Calculated properties

We ran HSE06 on r2SCAN geometries on an O atom (bonded to 2 In and 2 Ga; to 1 In and 2 Ga without the defect; 3.42 Å from the defect) at interstitial H (charge -1; as a hydroxyl; nearest metals Ga at 2.4 Å, In at 2.6 Å, Ga at 2.7 Å, Zn at 2.8 Å and In at 3.3 Å) in amorphous InGaZnO4 (remark: such values missed their lab check; a learned potential made the glass; it may ionize in a larger cell; metals trap two of the electrons, and in HSE06 such forms are almost never as stable as charge +1) and found that its quadrupole coupling C_Q of ¹⁷O is -4.20 MHz.